First-principles data

At the rev-vdW-DF2 level, a 1,5-cyclooctadiene (cod) adlayer on Ir(100) (1.86 nm² cell, cod: 1,5-cyclooctadiene) (remark: a forced packing, past saturation) shows a work function (3.8 per nm²) of 4.17 eV, a mean Bader charge per adsorbate (3.8 per nm²) of -0.18 e, a work function (4.3 per nm²) of 4.02 eV and a mean Bader charge per adsorbate (4.3 per nm²) of -0.18 e.
According to r2SCAN+rVV10, Cl-covered Pd(100) at a coverage of 0.8 Cl atoms/nm², starting from the clean surface (1.21 nm² slab cell) (remark: its electronic state is in doubt; r2SCAN+rVV10's magnetism here may be an artefact; this method missed its lab check on level shifts) has a work function of 5.20 eV and a change in work function from the unmodified surface of 0.07 eV.
At the RPBE on rescaled r2SCAN geometries level, a suspended (111)-oriented film, 1.16 nm in thickness, of tetragonal TiAl (P4/mmm) (slab of 5 atomic layers, Miller indices based on the 4-atom cell) (remark: this method missed its lab check on elements' work functions) shows a work function of 4.19 eV.
At the r2SCAN+rVV10 level, initially bare ZrN(100), after adsorbing 9.5 O per nm² (0.84 nm² cell) (remark: a rebuilt layer, which a real surface needn't reach; the slab may be too thin) shows a work function of 4.81 eV and a change in work function from the unmodified surface of 2.52 eV.
At the rev-vdW-DF2//r2SCAN+rVV10 level, O-covered Rh(111) at a coverage of 4.0 O atoms/nm², starting from the clean surface (0.75 nm² slab cell) (remark: r2SCAN+rVV10 missed its lab check on level shifts; r2SCAN+rVV10's magnetism here may be an artefact) shows a work function of 5.86 eV and a change in work function from the unmodified surface of 0.42 eV.
At the rev-vdW-DF2 level, an adlayer of CH3 on Al-terminated D023-ZrAl3(110) (1.47 nm² cell) (remark: the surface itself rearranges; at best metastable in rev-vdW-DF2) shows a work function (10.9 per nm²) of 4.26 eV and a mean Bader charge per adsorbate (10.9 per nm²) of -0.74 e.
At the PBEsol on rescaled r2SCAN geometries level, a suspended (001)-oriented film, 2.12 nm in thickness, of tetragonal Os2Al3 (I4/mmm) (atomic layers: 15, termination: Al on Os (both surfaces), as-cut outer layer spacing: 1.26 Å) (remark: this method missed its lab check on elements' work functions) shows a work function of 3.29 eV.
At the RPBE on rescaled r2SCAN geometries level, a suspended (0001)-oriented film, 3.92 nm in thickness, of trigonal Ta2N (P-3m1) (atomic layers: 24, termination: Ta on N (both surfaces), as-cut outer layer spacing: 1.26 Å) (remark: this method missed its lab check on elements' work functions) shows a work function of 4.74 eV.